r2SCAN+rVV10 predicts that PbF2 (110) (Fm-3m) grown on PbBi2S4 (001) (Pnma) has a work of separation of 0.496 J/m², a shortest distance across of 2.44 Å and an interface dipole of -1.33 eV. r2SCAN+rVV10 gives ScSb (100) (Fm-3m) grown on SrS (100) (Fm-3m) (remark: this method failed a lab check: work of separation) a work of separation of 1.08 J/m².